Compound, Case, Method, Remark, Result
hydroxylated anatase TiO2(001) surface (4.7 terminal OH/nm²), "surface O atom (bonded to 2 H and Ti; donating an H bond to O; 0.1 Å above the adsorbate-free surface's top heavy atom) beside reacted SiH2I2 (split into H2ISi (on O) and I (on Ti)), 0.78 nm⁻² coverage", PBEsol ΔSCF on r2SCAN+rVV10 geometries, "its lab check passed, but had no case like this; the real surface's full reconstruction is left out; other products may be lower", "O 1s core-level binding energy (CLBE, from the surface's pre-adsorption vacuum level, aligned to one measured peak) 538.77 eV; ΔBE(O 1s) vs. the substrate peak 3.09 eV"
surface-hydroxylated m-HfO2(-111) (2.3 OH_t and 2.3 OH_br per nm²), "surface O atom (bonded to H and Hf, and to Al of the adsorbate; 0.1 Å above the adsorbate-free surface's top heavy atom) beside the adsorbed product of the step O-AlMe(OiPr)* + H2O → O-Al(OH)(OiPr)* + CH4 (earlier: AlMe2(OiPr) monomer binds at O-H and loses Me as CH4), 0.76 nm⁻² coverage", r2SCAN ΔSCF on r2SCAN+rVV10 geometries, "its lab check passed, but had no case like this; the product may have lower forms", "O 1s core-level binding energy (CLBE, from the surface's pre-adsorption vacuum level, aligned to one measured peak) 537.62 eV; ΔBE(O 1s) vs. the substrate peak 2.42 eV; O 1s initial-state shift vs. the substrate line 0.94 eV; O 1s XPS shift due to final-state effects, measured from the substrate's own peak 1.48 eV"
hydroxyl-terminated wurtzite ZnO(0001) with bridging OH at a surface density of 5.6 nm⁻², "O atom (in C4H10AlO; bonded to C and Al, and to Zn of the surface) of the adsorbed product of the step O-H* + AlMe2(OiPr) → O-AlMe(OiPr)* + CH4, 0.92 nm⁻² coverage", HSE06 ΔSCF on r2SCAN+rVV10 geometries, "its lab check passed, but had no case like this; the slab has an unscreened polarization field; the slab's own field lowers the top's lines by roughly 0.2 eV against the substrate's; the product may have lower forms", "O 1s core-level binding energy (CLBE, from the surface's pre-adsorption vacuum level, aligned to one measured peak) 534.69 eV; ΔBE(O 1s) vs. the substrate peak 1.58 eV"
"hydroxylated monoclinic ZrO2(-111), with 4.5 bridging OH per nm²", "O atom (in C9H17N2O3Zr; bonded to H and O; accepting an H bond from O, donating an H bond to O) of the adsorbed product of the step O-Zr(C5H5)(NMe2)2* + O3 → O-Zr(C5H5)(NMe2)(NMeCH2-OOOH)* (earlier: ZrCp(NMe2)3 binds at O-H and loses NMe2 as HNMe2), coverage 0.75 per nm²", HSE06 ΔSCF on r2SCAN+rVV10 geometries, "its lab check passed, but had no case like this; the product may have lower forms; less sure, as electrons probably drifted into a level that the hole pulls down", "O 1s core-level binding energy (CLBE, from the surface's pre-adsorption vacuum level, aligned to one measured peak) 538.51 eV; ΔBE(O 1s) vs. the substrate peak 3.88 eV"
hydroxyl-covered β-Ga2O3(010) slab with 5.8 terminal and 5.8 bridging OH per nm² of surface, "surface O atom (bonded to 2 Ga, and to Al of the adsorbate; 1.8 Å below the adsorbate-free surface's top heavy atom) beside the adsorbed product of the step O-H* + AlMe2(OiPr) → O-AlMe(OiPr)* + CH4, 0.73 nm⁻² coverage", PBEsol ΔSCF on r2SCAN+rVV10 geometries, "its lab check passed, but had no case like this; the product may have lower forms", "O 1s core-level binding energy (CLBE, from the surface's pre-adsorption vacuum level, aligned to one measured peak) 535.72 eV; ΔBE(O 1s) vs. the substrate peak -0.05 eV"
α-cristobalite SiO2(101) with 4.9 Q³ silanols/nm², "surface O atom (bonded to Si, and to W of the adsorbate; level with the adsorbate-free surface's top heavy atom) beside the adsorbed product of the step O-WF5* + N2H4 → O-WF4(NHNH2)* + HF (earlier: WF6 binds at O-H and loses F as HF), 0.61 nm⁻² coverage", HSE06 ΔSCF on r2SCAN+rVV10 geometries, "its lab check passed, but had no case like this; the product may have lower forms", "O 1s core-level binding energy (CLBE, from the surface's pre-adsorption vacuum level, aligned to one measured peak) 537.85 eV; ΔBE(O 1s) vs. the substrate peak -0.10 eV"
"bare, unpassivated amorphous Al2O3", "surface O atom (bonded to 2 Al, and to Zn of the adsorbate; 0.1 Å above the adsorbate-free surface's top heavy atom; one of 2 alike) beside reacted ZnEt2 (split into C2H5Zn (on O) and C2H5 (on Al)), 0.90 nm⁻² coverage", r2SCAN ΔSCF on r2SCAN+rVV10 geometries, "its lab check passed, but had no case like this; one small patch, and a learned potential made the glass; other products may be lower", "O 1s core-level binding energy (CLBE, from the surface's pre-adsorption vacuum level, aligned to one measured peak) 536.35 eV; ΔBE(O 1s) vs. the substrate peak -0.52 eV; O 1s initial-state shift vs. the substrate line -0.28 eV; O 1s XPS shift due to final-state effects, measured from the substrate's own peak -0.24 eV"
"Si0.5Ge0.5(100), with OH on each dimer's Si and H on its Ge, on alternate sides of the row", "O atom (bonded to 2 Si of the surface) of reacted N2O (split into N2 (with no bond to the surface) and O (on Si)), coverage 0.82 per nm²", HSE06 ΔSCF on r2SCAN+rVV10 geometries, one random arrangement of the alloy; other products may be lower, "O 1s core-level binding energy (CLBE, from the surface's pre-adsorption vacuum level, aligned to one measured peak) 535.57 eV"
"bixbyite-phase In2O3(111) after hydroxylation, with 3.4 OH/nm² in bridging positions", "O atom (in C9H21O3Ti; bonded to C and Ti, and to In of the surface; one of 2 alike) of the adsorbed product of the step O-H* + Ti(OiPr)4 → O-Ti(OiPr)3* + iPrOH, 0.56 nm⁻² coverage", PBEsol ΔSCF on r2SCAN+rVV10 geometries, "its lab check passed, but had no case like this; the product may have lower forms", "O 1s core-level binding energy (CLBE, from the surface's pre-adsorption vacuum level, aligned to one measured peak) 535.88 eV; ΔBE(O 1s) vs. the substrate peak 1.83 eV"